DFT results

r²SCAN run on CuSScSe [No. 12] finished: elastic constant (C46) = -8.3 GPa
r²SCAN run on Al3CuNb3Si2 [No. 189] finished: field gradient Vzz (Si) = -1.56 ×10²¹ V/m², field gradient's asymmetry (Si) = 0.00
r²SCAN run on Nb2VGa2 [P4/mbm] finished: mean Bader basin volume (Nb) = 16.3 Å³, mean Bader basin volume (V) = 13.5 Å³, mean Bader basin volume (Ga) = 17.0 Å³
r2SCAN+rVV10 run on BrFZn [No. 14] finished: mean electron mass = 0.42 m_e
r²SCAN run on Bi2InPd7Sb2 [No. 12] finished: nearest neighbours (Pd–Sb) = 2.62 Å, nearest neighbours (Pd–Bi) = 2.80 Å, nearest neighbours (Pd–In) = 2.84 Å, nearest neighbours (Pd–Pd) = 2.84 Å
r²SCAN run on AcLiO8S2 [No. 164] finished: volume = 13.4 Å³/atom
r²SCAN run on anti-rutile dititanium nitride finished: quadrupole coupling size (N) = 0.167 MHz, highest NQR line (N) = 0.126 MHz
r²SCAN run on Al8Ni6Zn [No. 148] finished: mean Bader charge (Ni) = -2.36 e, mean Bader charge (Zn) = 0.13 e, mean Bader charge (Al) = 1.75 e
r²SCAN run on Pd2Zn3Zr [No. 191] finished: interband ε2 (3 eV) = 10, interband ε2 (5 eV) = 6.4
r²SCAN run on SrRh2Zn3 [Cmcm] finished: mean Bader charge (Sr) = 1.39 e, mean Bader charge (Rh) = -0.83 e, mean Bader charge (Zn) = 0.09 e
r²SCAN run on IrZn11Zr [No. 12] finished: field gradient Vzz (Zr) = -3.64 ×10²¹ V/m², field gradient's asymmetry (Zr) = 0.48, quadrupole coupling size (Zr) = 15.5 MHz, highest NQR line (Zr) = 4.46 MHz
r²SCAN run on ScTiIr2 [P4/mmm] finished: energy of formation = -0.96 eV/atom